Calculated properties

At the GLLB-SC level, BiCaBS4 [C2/m] (remark: doubtful) shows a hole effective mass (harmonic mean over directions) of 0.680 m_0.
At the mBEEF level, a two-dimensional (2D) nanosheet of Hf3S5Te [P31m] (4 monolayers) shows a hole effective mass (harmonic mean over directions) of 0.287 m_0.
At the rev-vdW-DF2 level, Al2GaB2As5 [R3m] (remark: doubtful: the gap is so narrow that the bands may be inverted) shows a hole effective mass (harmonic mean over directions) of 0.199 m_0.
According to HISS, a two-dimensional (2D) nanosheet of CrTe2I [C2/m] (layer count 1) has a hole effective mass (harmonic mean over directions) of 0.352 m_0 and a largest local magnetic moment (spin contribution) of 3.514 μB.
At the MGGAC level, InAl2Ga2Sb5 [Imm2] shows a hole effective mass (harmonic mean over directions) of 0.224 m_0 and a median optical excitation energy of 4.177 eV.
At the r²SCAN+D3(BJ) level, a two-dimensional (2D) nanosheet of ZnAs2F12 [P-1] (2 monolayers) (remark: doubtful) shows a hole effective mass (harmonic mean over directions) of 6.468 m_0.
According to LDA+U, TiSiO4 [Pmmm] has a hole effective mass (harmonic mean over directions) of 1.795 m_0.
According to r²SCAN, Lu4Ba3O9 [R32] has a hole effective mass (harmonic mean over directions) of 1.032 m_0.
At the HSE06 level, palmierite-type Mo2PbK2O8 shows a hole effective mass (harmonic mean over directions) of 0.999 m_0.
According to rVV10, ordered SiS0.5Se1.5 [C2/m] has a hole effective mass (harmonic mean over directions) of 1.566 m_0.
According to r²SCAN, ordered AuInTe0.75Se1.25 [P1] has a hole effective mass (harmonic mean over directions) of 0.528 m_0 and an excess enthalpy over a mechanical mixture of I-42m AuInTe2 and I-42m AuInSe2 of 2.664 meV per atom.
According to PBEsol, ordered Al0.25In0.5Ga0.25Te0.25Se0.25S0.5 [Pm] has a hole effective mass (harmonic mean over directions) of 0.533 m_0, a G_VRH of 20.64 GPa, a Hill-averaged Young's modulus of 50.50 GPa, a maximum phonon frequency at Γ (simulation cell) of 369.1 1/cm, a ν_VRH of 0.223 and a longitudinal sound velocity vl (polycrystalline) of 3.359 km s⁻¹.